Calculated properties

amorphous Al2O3 on amorphous In3GaZn2O8, O atom (bonded to 1 H at 0.99 Å and 2 Al at 1.79 to 1.86 Å; bonded to the added H; 0.4 Å into the amorphous In3GaZn2O8 from the interface) at C on O's site with added H (charge +7; 0.6 Å into the amorphous In3GaZn2O8 from the interface) in a stack by r2SCAN ΔSCF on HSE06 geometries (remark: atoms' shifts narrowly missed their lab check; one small model of the interface; includes a wider rearrangement of the stack; an unsure alignment; atoms move off their sites) => core-level O 1s binding-energy shift (relative to the same atom without the defect) 2.24 eV
amorphous In-Ga-Zn oxide (In:Ga:Zn = 2:3:1), O atom (neighbours Ga at 1.83 Å (which has 4 O), Zn at 1.92 Å (4 O), In at 2.09 Å (6 O)), defect-free, quenched sample 7 by r2SCAN ΔSCF (remark: not checked against measurements; a learned potential made the glass) => core-level O 1s binding-energy shift (relative to its element's mean in the defect-free film) -0.07 eV
antiferrodistortive strontium titanium oxide, H interstitial defect complexed with an O monovacancy, charge +1, on the O site with 2 Ti at 1.96 Å and 4 Sr at 2.67 to 2.85 Å, atom: O with 2 Ti at 1.85 to 2.02 Å and 4 Sr at 2.71 to 2.85 Å, 3.9 Å from the defect by HSE06 ΔSCF on r2SCAN geometries (remark: such values missed their lab check; the H fills the vacancy) => core-level O 1s binding-energy shift (relative to the same site in the perfect crystal) 0.35 eV, core-level O 1s binding-energy shift (relative to the mean over O's sites in the perfect crystal) 0.34 eV
non-crystalline La2O3 layer over a non-crystalline HfO2 underlayer, O atom (bonded to 4 La at 2.37 to 2.52 Å; 2.7 Å from the defect's centre; 3.1 Å into the amorphous La2O3 from the interface) at an O vacancy (charge +1; spin moment 1 μB; 3.5 Å into the amorphous La2O3 from the interface) in a stack by r2SCAN ΔSCF on HSE06 geometries (remark: atoms' shifts narrowly missed their lab check; one small model of the interface; the mean of any spin-split line) => core-level O 1s binding-energy shift (relative to the mean line inside the amorphous La2O3 without the defect) 0.24 eV
monoclinic zirconium oxide [P21/c], O monovacancy complexed with Zr-site Ta, charge -3, on the O site with 3 Zr at 2.05 to 2.16 Å, atom: O with 3 Zr at 2.07 to 2.29 Å and 1 Ta at 2.15 Å, 2.1 Å from the defect by r2SCAN ΔSCF (remark: such values missed their lab check) => core-level O 1s binding-energy shift (relative to the same site in the perfect crystal) -0.69 eV, core-level O 1s binding-energy shift (relative to the mean over O's sites in the perfect crystal) -0.46 eV, initial-state part of the O 1s shift (relative to the same site in the perfect crystal) -0.50 eV, final-state (screening) part of the O 1s shift (relative to the same site in the perfect crystal) -0.19 eV
amorphous Ga-Zn oxide (Ga:Zn = 2:1), O atom (of those within 4 Å) whose 1s level changes most at an O vacancy (charge 0) by r2SCAN ΔSCF (remark: not checked against measurements; a learned potential made the glass; some sites include a lasting rearrangement of the glass) => core-level O 1s binding-energy shift (relative to its element's mean in the defect-free film, mean over 32 sites) -0.15 eV, core-level O 1s binding-energy shift (relative to its element's mean in the defect-free film, lowest of 32 sites) -1.33 eV, core-level O 1s binding-energy shift (relative to its element's mean in the defect-free film, highest of 32 sites) 0.84 eV, scatter (1σ) of the core-level O 1s binding-energy shift (over 32 sites) 0.53 eV, core-level O 1s binding-energy shift (relative to its element's mean in the defect-free film, mean over the 11 sites where it's bonded to 2 Ga and 1 Zn) -0.29 eV, core-level O 1s binding-energy shift (relative to its element's mean in the defect-free film, mean over the 13 sites where it's bonded to 3 Ga) 0.05 eV
amorphous InGaZnO_x (In/Ga/Zn molar ratio 1/4/1), O atom (neighbours Ga at 1.93 Å (which has 4 O), Ga at 1.94 Å (4 O), In at 2.33 Å (5 O), In at 2.41 Å (5 O); 2.8 Å from the defect) at an O vacancy (charge +2; the missing O was bonded to 3 Ga; nearest metals Ga at 1.7 Å, Ga at 2.3 Å, Ga at 2.3 Å, Ga at 3.4 Å and Ga at 3.6 Å) by r2SCAN ΔSCF (remark: not checked against measurements; a learned potential made the glass; without the cell's charged background, about 0.2 eV higher per unit of positive charge) => core-level O 1s binding-energy shift (relative to its element's mean in the defect-free film) 0.68 eV
beta-gallia [C2/m], O-site S complexed with Ga-site Mg, charge +3, on the O site with 3 Ga at 1.84 to 1.94 Å and the Ga site with 6 O at 1.94 to 2.07 Å, atom: O with 1 S at 1.61 Å, 1 Ga at 1.94 Å and 1 Mg at 2.20 Å, 1.6 Å from the defect by HSE06 ΔSCF on r2SCAN geometries (remark: such values missed their lab check) => core-level O 1s binding-energy shift (relative to the same site in the perfect crystal) 3.15 eV, core-level O 1s binding-energy shift (relative to the mean over O's sites in the perfect crystal) 2.92 eV
La2O3(0001) (hexagonal, hydroxylated, 10.0 OH/nm²), O atom (bonded to H and C, and to La of the surface; donating an H bond to O) of intact adsorbed hexafluoroacetylacetone (enol), areal coverage of 0.83 per square nanometer by HSE06 ΔSCF on r2SCAN+rVV10 geometries (remark: its lab check passed, but had no case like this; one of several forms of this termination; the surface is metastable, as it has a lower form; the substrate's O line converged slowly; a bond of the surface opens; a little less sure, as it converged slowly) => core-level O 1s binding-energy shift (relative to the substrate's own line) 4.24 eV
cubic boron nitride, B-site Si complexed with N-site O, charge 0, atom: O with 2 B at 1.44 Å and 1 Si at 1.68 Å, part of the defect by r2SCAN ΔSCF (remark: such values missed their lab check) => core-level O 1s binding-energy shift (relative to O on N's site at charge +1) -2.27 eV, initial-state part of the O 1s shift (relative to O on N's site at charge +1) -2.87 eV, final-state (screening) part of the O 1s shift (relative to O on N's site at charge +1) 0.60 eV
HfZrO4 (hafnium zirconate) [Pc], Hf-site Ta complexed with Hf-site Ga, polar orthorhombic phase, Hf and Zr in alternate (001) planes, charge 0, atom: O with 1 Ga at 2.06 Å, 2 Zr at 2.17 to 2.36 Å and 1 Ta at 2.21 Å, 2.1 Å from the defect by PBEsol ΔSCF on r2SCAN geometries (remark: such values missed their lab check) => core-level O 1s binding-energy shift (relative to the same site in the perfect crystal) -0.14 eV, core-level O 1s binding-energy shift (relative to the mean over O's sites in the perfect crystal) 0.08 eV
amorphous InGaZnO_x (In/Ga/Zn molar ratio 1/1/4), O atom (neighbours Ga at 1.85 Å (which has 4 O), Zn at 1.94 Å (4 O), In at 2.13 Å (3 O); 2.68 Å from the defect) at an O vacancy holding one H (charge -1; as H on metal; the missing O was bonded to 1 In and 2 Zn; nearest metals Zn at 1.6 Å, Zn at 1.8 Å, In at 1.8 Å, Zn at 2.8 Å and In at 2.9 Å) by r2SCAN ΔSCF (remark: not checked against measurements; a learned potential made the glass; metals trap two of the electrons, and in HSE06 such forms are almost never as stable as charge +1; without the cell's charged background, about 0.2 eV higher per unit of positive charge) => core-level O 1s binding-energy shift (relative to its element's mean in the defect-free film) -0.39 eV
amorphous InGaZnO_x (In/Ga/Zn molar ratio 4/1/1), O atom (of those within 4 Å) whose 1s level changes most at an O vacancy holding one H (charge -1; with two electrons trapped on metals) by r2SCAN ΔSCF (remark: not checked against measurements; a learned potential made the glass; without the cell's charged background, about 0.2 eV higher per unit of positive charge; most sites may ionize in a larger cell; some sites aren't minima in HSE06; some sites include a lasting rearrangement of the glass; most sites are probably less stable than at charge +1) => core-level O 1s binding-energy shift (relative to its element's mean in the defect-free film, mean over 23 sites) -0.35 eV, core-level O 1s binding-energy shift (relative to its element's mean in the defect-free film, lowest of 23 sites) -0.96 eV, core-level O 1s binding-energy shift (relative to its element's mean in the defect-free film, highest of 23 sites) 1.03 eV, core-level O 1s binding-energy shift (relative to its element's mean in the defect-free film, mean over the 3 sites where it's bonded to 2 In and 1 Zn) -0.81 eV, core-level O 1s binding-energy shift (relative to its element's mean in the defect-free film, mean over the 6 sites where it's bonded to 3 In) -0.73 eV, core-level O 1s binding-energy shift (relative to its element's mean in the defect-free film, mean over the 5 sites where it's bonded to 3 In and 1 Ga) -0.04 eV
non-crystalline Al2O3 layer over a non-crystalline InGaZnO4 underlayer, O atom (bonded to 1 Ga at 1.83 Å, 1 Al at 1.86 Å and 1 Zn at 1.98 Å; 3.0 Å from the defect's centre; 0.8 Å into the amorphous InGaZnO4 from the interface) at a Ga vacancy with added 2 H (charge -1; 2.3 Å into the amorphous InGaZnO4 from the interface) in a stack by PBEsol ΔSCF on HSE06 geometries (remark: atoms' shifts narrowly missed their lab check; one small model of the interface; includes a wider rearrangement of the stack; an unsure alignment; the passivant doesn't stay bonded at the defect) => core-level O 1s binding-energy shift (relative to the same atom without the defect) 0.15 eV, initial-state part of the O 1s shift (relative to the same atom without the defect) 0.20 eV, final-state (screening) part of the O 1s shift (relative to the same atom without the defect) -0.05 eV
Al2O3/Ge(001), O atom (bonded to 2 Al at 1.82 to 1.88 Å and 1 Ge at 1.86 Å; 2.0 Å from the defect's centre; 1.7 Å into the amorphous Al2O3 from the interface) at a Ge dangling bond (backed by three Ge) with added F (charge 0; 0.1 Å into the amorphous Al2O3 from the interface) in a stack by PBEsol ΔSCF on HSE06 geometries (remark: atoms' shifts narrowly missed their lab check; one small model of the interface; includes a wider rearrangement of the stack) => core-level O 1s binding-energy shift (relative to the same atom without the defect) 1.72 eV, initial-state part of the O 1s shift (relative to the same atom without the defect) 2.29 eV, final-state (screening) part of the O 1s shift (relative to the same atom without the defect) -0.57 eV
amorphous InGaZnO_x (In/Ga/Zn molar ratio 1/1/2), O atom (of a hydroxyl; neighbours In at 2.18 Å (which has 6 O), In at 2.19 Å (6 O); H at 0.967 Å; 0.97 Å from the defect) at an O vacancy holding two H (charge +2; as one H on metal and a hydroxyl; the missing O was bonded to 1 Ga and 2 Zn; nearest metals Ga at 1.9 Å, Zn at 2.0 Å, Zn at 2.5 Å, Ga at 3.3 Å and Zn at 3.4 Å) by HSE06 ΔSCF on r2SCAN geometries (remark: a learned potential made the glass; without the cell's charged background, about 0.2 eV higher per unit of positive charge) => core-level O 1s binding-energy shift (relative to its element's mean in the defect-free film) 1.16 eV